DFT results

* TiSn in P63mc, no. 186: WC net magnetic moment μ 0.45 μ_B/atom
* Fe6Ga2C in P4/mmm, no. 123: LDA net magnetic moment μ 1.12 μ_B/atom